At the hybrid DFT (HSE06) level, ScSbGe2Se5 in P3m1 (remark: doubtful: it includes the strain energy of another functional's geometry) shows a mixing enthalpy with respect to P3̄m1 Sc₂Ge₂Se₅ and P3̄m1 Sb₂Ge₂Se₅ of -10.97 meV per atom.